First-principles data

(100) ordered Ga0.5Al0.5N surface in Pmn21, No. 31, 4.8 Å thick film by PBE → electron affinity χ 3.9 eV
InP, slab model of the (110) surface, thickness ≈ 8 Å, N substituted for the outermost P by PBEsol → ⟨dNN⟩ 2.257 angstrom, out-of-plane distance between the outermost atoms 5.338 angstrom, substituent–host NN distance in the slab 2.130 angstrom
(110) tetragonal MoB surface, 4.4 Å thick film by PBE → surface energy σ 2.7 J m⁻²
SnGeSi4O12 in C2, No. 5 by SevenNet-0 (machine-learned potential) → K0 31 GPa